First-principles data

Crystal	Symmetry	Case	Functional	Result
NaYPd10	P6/mmm	-	DFT (PBEsol)	cell length a 5.212 Å; length of lattice vector c 8.784 Å; volumetric mass density 9.451 g cm⁻³; average nearest-neighbor distance 2.692 Å; min. Na–1NN distance 3.009 Å; longest center-to-vertex distance in the Na coordination polyhedron 3.009 Å
rock-salt SiC	-	-	DFT (PBE)	average DOS within approximately ±0.2 eV of the Fermi level 0.153 states/eV per atom; average band velocity magnitude at E_F 4.992 10⁵ m/s; energy difference ΔE with respect to the R3m phase 743.2 meV per atom
InGa3Te4	P3m1	+0.8% biaxial strain in the (0001) plane	PBE+D3(BJ)	cell length a 4.166 Å; length of lattice vector c 16.69 Å; volumetric mass density 5.524 g cm⁻³; average nearest-neighbor distance 2.633 Å; min. In–1NN distance 2.610 Å; longest center-to-vertex distance in the In coordination polyhedron 2.819 Å
Rb2SrCaBr6	P21/c	-	SevenNet-0 (machine-learned potential)	lowest Γ-point phonon frequency excluding acoustic modes (imaginary reported as negative) 18.40 cm^-1